DFT results

amorphous In2O3, In atom (bonded to 5 O at 2.07 to 2.23 Å), defect-free, quenched sample 7
functional: r²SCAN with semicore states
remark: such values missed their lab check, which had only other elements; a learned potential made the glass
quadrupole coupling constant C_Q of ¹¹⁵In: 218 MHz